Simulation summary

We ran RPBE on vacancy-assisted diffusion of substitutional Zr on Cu sites in fcc Cu (path: the lowest for long-range travel) and found that its migration energy is 0.69 eV.
We ran HSE06 on r2SCAN geometries on a Ga atom (with a share of the trapped electrons; neighbours O at 1.94, 1.97 and 1.98 Å; nearest metal Zn at 2.55 Å; 1.5 Å from the defect) at an O vacancy (charge 0; the missing O was bonded to 1 Ga and 2 Zn; nearest metals Ga at 1.5 Å, Zn at 1.7 Å, Zn at 2.8 Å, In at 3.1 Å and Ga at 3.6 Å) in low-density amorphous structure of InGaZnO4 at 4.75 grams per cubic centimetre (remark: such values missed their lab check; a learned potential made the glass) and found that its ⁷¹Ga NMR quadrupolar coupling parameter C_Q is -26.8 MHz and its η_Q is 0.58.
We ran ωB97M-V/SMD//B3LYP-D4 on the wet-etch step in which aqueous H2PO4⁻ breaks the Ga-O bond of the Ga2O3 cluster model Ga(OH)2(H2O)-OGa(OH)2(H2O) (1 M etchant, 3 more waters treated explicitly, bond from the metal to the incoming group forms first) (remark: this method missed its lab check; includes the metal's uptake of water; the metal may hold too few waters; forms with a further bridge, which can be much lower, were left out) and found that its electronic energy of the entrance-channel complex relative to the separated-reactant asymptote is -96.2 kJ mol⁻¹, its electronic energy ΔE of the first TS (formation of the gallium-oxygen bond) with the isolated reactants as zero is -77.9 kJ mol⁻¹, its ΔE_el of the intermediate vs. separated reactants (scissile bond intact, new non-aqua ligand on the metal) is -117.2 kJ mol⁻¹, its electronic energy of the gallium–oxygen bond cleavage transition state (TS2) referenced to the infinitely separated reactants is -97.1 kJ mol⁻¹ and its ΔE_elec of the product complex vs. separated reactants is -100.5 kJ mol⁻¹.
When monoclinic P21/c HfO2 with 6.25% cation-site Sc doping and 1.56% of O sites vacant for charge compensation (+1% biaxial strain relative to the polar phase's (001) plane, lowest-energy orientation for this phase, one Hf30Sc2O63 SQS cell) is calculated with LDA (remark: not checked against measurements), the orientationally averaged static dielectric constant, clamped cell is 17.8, the zero-frequency out-of-plane permittivity, strain-clamped, with the long axis along the film normal and an in-plane twofold axis is 14.9, the tr(ε_∞)/3 is 4.96, the smallest principal component of the clamped static dielectric tensor is 14.6, the intermediate principal value of the clamped static dielectric tensor is 19.0 and the highest principal static k value at fixed strain is 19.6.
We ran LDA on vacancy-compensated Cr-doped Pca2₁ Hf0.5Zr0.5O2, Cr on 18.8% of cation sites and vacancies on 4.69% of O sites (zero external stress, one Hf13Zr13Cr6O61 SQS supercell, one domain, index 1 for the long axis and 3 for the polar axis, pointing along P relative to fluorite) (remark: not checked against measurements) and found that its elastic stiffness coefficient c11 (Voigt notation) is 303 GPa, its elastic stiffness coefficient c22 (Voigt notation) is 350 GPa, its elastic stiffness coefficient c33 (Voigt notation) is 333 GPa, its elastic stiffness coefficient c23 (Voigt notation) is 111 GPa, its elastic stiffness coefficient c13 (Voigt notation) is 100 GPa and its elastic stiffness coefficient c12 (Voigt notation) is 122 GPa.
When BaAu2In2 intermetallic [Pnma] (at the r2SCAN equilibrium geometry, lattice constants ordered b < a < c) is calculated with r2SCAN+SOC + Boltzmann transport with a constant relaxation time (remark: the same calculation in r2SCAN missed its lab check on Hall coefficients for a constant mean free path; so anisotropic that a polycrystal's value can lie far from the mean), the low-field ordinary Hall constant at 295 K for a field applied along the a direction (positive if hole-like) is 2.85 ×10⁻¹⁰ m³/C, the ordinary R_H (B ∥ b, B → 0, 295 K) is 9.51 ×10⁻¹⁰ m³/C, the ordinary Hall coefficient R_0 in the low-field limit (T = 295 K, H ∥ c, negative for electrons) is 4.89 ×10⁻¹⁰ m³/C and the ordinary Hall coefficient R_0 in the weak-field limit at 295 K, averaged over directions (negative for electron-like carriers) is 5.75 ×10⁻¹⁰ m³/C.
We ran rev-vdW-DF2 on Ti(C2H4)F3(a) → TiF3(a) + C2H4(a) at the Al-terminated Al3Ti(110) surface and found that its length of the breaking Ti-C bond in the transition state is 3.86 Å, its ν‡ (magnitude of the imaginary frequency, fixed slab) is 54 cm^-1 and its ZPE difference between transition state and initial state is -0.03 eV.
We ran r2SCAN+rVV10 on the reaction O-H* + SiH3(NiPr2) → O-SiH3* + HNiPr2 (first ligand exchange) on Si(100)-(2×1), with one OH and one H on each dimer, and every OH on the same side of the row (1.18 nm² cell) (remark: its k-points omit Γ, so the gap may be too wide) and found that its pre-reaction HOMO level of the slab relative to E_vac is -4.93 eV, its position of the initial slab's lowest empty electronic state relative to E_vac is -3.39 eV and its top of the slab's occupied states referenced to vacuum after the step once any gaseous product has left is -4.98 eV.